The In$_\text{Pd}$ defect in L11 PdAg (on 1 of 16 sublattice sites) was studied in DFT-LDA (remark: doubtful), where its electronic density of states near the Fermi level (within about 0.4 eV) equals 0.485 states/eV per atom.
Within r2SCAN+SOC, the (100) surface of Ta$_{8}$Pt (No. 139) (film 9.6 angstroms in thickness) (remark: doubtful: it includes the strain energy of another functional's geometry) is found to have a surface formation energy of 3.33 J/m^2.
Within MACE-MPA-0 (machine-learned potential), the Va$_\text{Ni}^{0}$ defect in TiV$_{2}$NiSi$_{2}$ (No. 166) (24-atom simulation cell, with respect to the elemental phases) is found to have a formation energy E$_{f}$ of 0.58 eV.
The (110) surface of AgBi$_{3}$O$_{4}$Br$_{2}$ (No. 38) (film 7.8 angstroms in thickness) was studied in DFT (PBEsol), where its surface formation energy equals 0.55 J/m^2.
Within DFT (r2SCAN), the (110) surface of Mn5Si (P4/mmm) (5.8 Å film) is found to have a net magnetic moment μ of 3.22 μB/atom.
Within TASK, MoBr2Cl2 (C2/m) is found to have an electronic density of states near the Fermi level (within about 0.4 eV) of 0.315 states/eV per atom, a spin polarization P close to the Fermi level of 98.51 % and a maximum atom-resolved spin moment of 0.937 Bohr magnetons.
Within DFT (PBEsol), the (10-10) surface of Sc4Rh2NiGa (R-3m) (5.2 Å film) is found to have a calculated energy gap of 0.00 eV.
The Os$_\text{Fe}$ defect in FeAl$_{3}$ (iron trialuminide) (No. 136) (on 1 of 8 sublattice sites) was studied in M05-2X, where its calculated maximum gap around the Fermi energy equals 2.311 eV and its calculated electronic gap between occupied and empty levels equals 2.311 eV.
The Pb$_\text{i}^{0}$ defect in IrCoPbO$_{6}$ (No. 149) (27-atom supercell) was studied in hybrid DFT (HSE06), where its electronic density of states near the Fermi level (within about 0.4 eV) equals 0.217 states/eV per atom.
Within hybrid DFT (HSE06), the (010) surface of NaSO$_{2}$Br (No. 11) (film 11.0 angstroms in thickness) is found to have a calculated minimum vertical band gap of 2.446 eV.
Within DFT (r2SCAN), Ag$_{6}$AsPO$_{8}$ (No. 146) is found to have a calculated density of 6.495 g/cc, a nearest-neighbor distance averaged over all atoms of 1.860 Å, a unit-cell parameter a of 8.592 Å, a length of lattice vector c of 10.57 Å, a mean bond length at the P site for 4-fold coordination of 1.552 Å and a mean bond length at the As site for 4-fold coordination of 1.709 Å.
The (100) surface of La$_{3}$Co (No. 62) (film 3.5 angstroms in thickness) was studied in hybrid DFT (HSE06), where its electronic density of states near the Fermi level (within about 0.2 eV) equals 1.340 states/eV per atom.
The (11-20) surface of In$_{3}$GaPSb$_{3}$ (No. 160) (film 8.8 angstroms in thickness) was studied in MACE-MPA-0 (machine-learned potential), where its surface formation energy equals 0.38 J/m^2.
Within hybrid DFT (HSE06), the (010) surface of CdZn$_{2}$O$_{3}$ (No. 9) (film 10.1 angstroms in thickness) is found to have an electron affinity χ of 4.25 eV.
Al substituting for Fe in ZrFe4Au (F-43m) (1 in 16) was studied in DFT (r2SCAN), where its substitution energy equals -0.40 eV.
Within DFT (r2SCAN), the (100) surface of V$_{3}$Ru$_{4}$Ni (No. 139) (film 6.3 angstroms in thickness) is found to have a calculated energy gap of 0.00 eV.